| Formula | Symmetry | Case | Functional | Remark | Result |
|---|---|---|---|---|---|
| UNI | P4/nmm, no. 129 | free-standing 2D crystal, 2 monolayers | rVV10 | doubtful | electronic density of states near the Fermi level (within about 0.2 eV) 1.194 states/eV per atom; DOS spin polarization near EF 100 % |
| MgLaIrSi₂ | I4̄m2, no. 119 | (100) face, thickness t = 8.2 Å | N12 | - | electronic density of states near the Fermi level (within about 0.2 eV) 0.703 states/eV per atom |